[r2SCAN+rVV10] H-terminated 4H-SiC(0001) (one H per surface Si atom), band of the umbrella of CH3 bonded to Si (3 modes per cell) at the reacting site after the step Si-H* + SiMe3(NMe2) → Si-SiMe3* + HNMe2, 1.0 nm² surface cell (remark: the product may have lower forms): mean harmonic wavenumber weighted by IR intensity = 1260 cm^-1, ν̃_harm with H replaced by ²H = 988 cm^-1